tetragonal TiHf3N4 (space group #139) by vdW-DF-cx => density of states within about 0.2 eV of the Fermi level 0.355 states/eV per atom